Calculated properties

gaseous [WBr5]2
functional: ωB97M(2)//PBE0-D3(BJ)
remark: a ground state's spin is unsure
energy of the broken-symmetry singlet relative to the triplet: 0.8 kJ/mol

gaseous NiCl2(OH2)
functional: ωB97M-V//PBE0-D3(BJ)
energy of the broken-symmetry singlet relative to the triplet: 59.7 kJ/mol